Calculated properties

* low quartz (SiO2), substitutional Sb impurity at the Si site, spin-polarized, total moment 1 μB at charge state 0 and 0 μB at charge state -1, not the lowest-energy structure but a metastable one at charge state 0: DD-r²SCAN trap level Et − Ev (0/-1) 5.89 eV, trap depth Ec − Et (0/-1) 4.69 eV
* CFI⁺ + F + 2e⁻ channel in electron ionization of gaseous CF2I: PBE0-D3(BJ)//ωB97X-D3(BJ) (remark: not checked against measurements) reaction threshold energy from thermochemistry at 0 K 13.46 eV